Compound & Space group & Case & Theory & Ionisation energy [eV] \\
\hline
trigonal ordered Hg0.25Zn0.75S0.75Te0.25 & P3m1, no. 156 & (11-20) face, film thickness 4.0 Å & EV93 & 5.58 \\
CaTi2WO8 & C2/m & (100) surface, 7.0 Å film & MGGAC & 7.76 \\
trigonal HgSnS & P3m1, no. 156 & (11-20) face, film thickness 9.9 Å & HSE06 & 4.99 \\
hexagonal K6AsBi & P-6m2, no. 187 & (11-20) face, film thickness 5.9 Å & HISS & 2.09 \\
Ca2AuO2Br & R-3m & (11-20) surface, 5.7 Å film & HSE06 & 5.02 \\
monoclinic InAl2P2As & Cm, no. 8 & (0 1 0) face, film thickness 6.0 Å & HSE06 & 5.90 \\
NaN3 & R-3m & (10-10) surface, 10.5 Å film & PBEsol & 4.08 \\
MgGa2Te4 & I-42m & (101) surface, 5.4 Å film & HISS & 6.26 \\